Computed values

Li4SnPbS4Se2 [Cm, no. 8] was studied in HSE06, where its hole effective mass (harmonic mean over directions) equals 0.844 m₀ and its mixing energy relative to Li2SnS2Se and Li2PbS2Se in the Cmc21 structure equals -0.146 meV atom⁻¹. Na2CdSiSe4 [I-42m] was studied in r2SCAN, where its hole effective mass (harmonic mean over directions) equals 0.917 m₀. Within rMS-RPBEl, SrCuInSe3 [P2_1/m, no. 11] (remark: doubtful) is found to have a hole effective mass (harmonic mean over directions) of 0.823 m₀. Within PBEsol, ordered Zn0.375Cd0.625S [Cm, no. 8] is found to have a hole effective mass (harmonic mean over directions) of 0.370 m₀ and a mixing energy relative to ZnS and CdS in the P63mc structure of 15.20 meV atom⁻¹.